Crystal & Space group & System & experiment & Functional & Remark & Result \\
\hline
CaRuCoSi2 & I-4m2 & - & - & MACE-MPA-0 (machine-learned potential) & without LO-TO splitting & top optical phonon 360 cm-1 \\
InPd6Zr & P4/mmm & - & - & r2SCAN+SOC & - & density of states within about 0.2 eV of the Fermi level 0.289 states/eV per atom \\
beta-BeO & - & +4.5% biaxial strain in the (110) plane & unstrained BeO (bromellite, P63mc): highest zone-centre phonon 1097 cm⁻¹ (Raman) & DFT-PBEsol & without LO-TO splitting & top optical phonon 909 cm-1 \\
Mn3CoMgO8 & P63mc & - & - & BEEF-vdW & not the ground state & largest spin moment on one atom 2.811 μB; energy of mixing from Mg2Mn3O8 and Co2Mn3O8 in the P63mc structure -6.483 meV/atom \\
Ga2Au2HfBa & P-6m2 & - & - & DFT-PBEsol & - & volume 22 Å³/atom \\
Sb2Ge2O7 & C2/m & at 12 GPa & - & DFT-PBEsol & - & lowest optical phonon at the zone centre (negative if imaginary) -90.48 cm⁻¹ \\
TaAgPtNi & I-4m2 & - & - & DFT-PBEsol & - & volume 15 Å³/atom \\
wurtzite ZnSe & - & - & - & DFT-HSE06 & doubtful: it includes the strain energy of another functional's geometry & energy relative to the zinc blende structure 3.34 meV/atom \\